DFT results

the reaction MoOCl2* → MoOCl* + Cl* on Mo/N-terminated β-Mo2N(001) by r²SCAN+rVV10//rev-vdW-DF2 (remark: the same calculation in rev-vdW-DF2 missed its lab check) => activation energy from the adsorbed reactant 0.02 eV
reaction Ti(N(CH3)2)2(Cp)* → Ti(N(CH3)2)(Cp)* + N(CH3)2* on Al-terminated Al3Ti(110) by optB88-vdW//rev-vdW-DF2 (remark: the same calculation in rev-vdW-DF2 missed its lab check) => activation energy from the adsorbed reactant 0.55 eV
the reaction Al(Me-amd)* → Al* + Me-amd* on Al/Co-terminated CoAl(110), Me-amd: N,N'-dimethylacetamidinate by RPBE//rev-vdW-DF2 (remark: a much lower path may exist; DFT didn't follow the whole path) => activation energy from the adsorbed reactant 2.04 eV
the reaction NHNH* → 2 NH* on N-terminated ε-TaN(10-11) by r²SCAN+rVV10//rev-vdW-DF2 (remark: the same calculation in rev-vdW-DF2 missed its lab check) => activation energy from the adsorbed reactant 0.89 eV, saddle-point energy with respect to the gaseous reactant -4.04 eV
bond-breaking step HCOOH* → COOH* + H* on oxygen-precovered ruthenium (0001), 11.8 O nm⁻², A = 1.02 nm² by r²SCAN+rVV10//rev-vdW-DF2 (remark: the same calculation in rev-vdW-DF2 missed its lab check on clean surfaces' barriers) => activation energy from the adsorbed reactant 1.08 eV, reverse reaction barrier with respect to separately adsorbed products 0.86 eV, saddle-point energy with respect to the gaseous reactant 0.21 eV, transition-state destabilization relative to the clean surface, both energies referenced to the gas (positive = less stable) 1.17 eV
reaction Ir(acac)(CO)2* → Ir(acac)(CO)* + CO* on Ir(111) precovered with 1.2 acac per nm², 1.61 nm² cell, acac: acetylacetonate by RPBE//rev-vdW-DF2 => activation energy from the adsorbed reactant 0.36 eV, saddle-point energy with respect to the gaseous reactant 0.02 eV, transition-state destabilization relative to the clean surface, both energies referenced to the gas (positive = less stable) 0.20 eV
SiHCl$_{2}$(a) → SiCl$_{2}$(a) + H(a) on the Si-terminated (112) face of the tetragonal polymorph of MoSi$_{2}$ by RPBE//rev-vdW-DF2 => activation energy from the adsorbed reactant 0.68 eV
cyclo[CH(SiH$_{2}$)CHCHCHCH]* ⟶ cyclo[CH(SiH)CHCHCHCH]* + H* on Mo$_{3}$Si(110) with Si termination by optB88-vdW//rev-vdW-DF2 (remark: the same calculation in rev-vdW-DF2 missed its lab check; the top lies below the separated reactants or products) => activation energy from the adsorbed reactant 0.42 eV
the reaction SiCl3CH2CHCH2* → SiCl2CH2CHCH2* + Cl* on Ni-terminated δ-Ni2Si(100) (axes b < a < c) by RPBE//rev-vdW-DF2 => activation energy from the adsorbed reactant 0.54 eV, saddle-point energy with respect to the gaseous reactant 0.13 eV
the reaction O3* → O2* + O* on Rh(111) precovered with 6.0 Cl per nm², 1.01 nm² cell by optB88-vdW//rev-vdW-DF2 (remark: the same calculation in rev-vdW-DF2 missed its lab check on clean surfaces' barriers; an adsorbed state may be short-lived; it may split as it lands; the saddle has no imaginary mode on a rigid slab; the saddle is mainly another motion than the bond's breaking) => activation energy from the adsorbed reactant 0.10 eV
dissociation of adsorbed AlHF$_{2}$ into adsorbed AlHF and F on the Al/Ir-terminated IrAl(110) surface by rev-vdW-DF2 (remark: this method missed its lab check; a bond is so stretched that an adsorbate may be little more than its pieces; the saddle has no imaginary mode on a rigid slab) => activation energy from the adsorbed reactant 1.13 eV
reaction Si2Cl6* → 2 SiCl3* on Si-terminated C49-TiSi2(021) (axes a < c < b) by RPBE//rev-vdW-DF2 (remark: only an estimate, as no saddle converged; further bonds break past the saddle; the reactant is unbound in this method, so this means little) => activation energy from the adsorbed reactant 1.35 eV